First-principles data

## monoclinic Nb5Ti [C2/m]
HSE06 results
computed band gap Eg: 0.00 eV

## tetragonal GeSi6C [P-42m]
LDA results
computed band gap Eg: 0.00 eV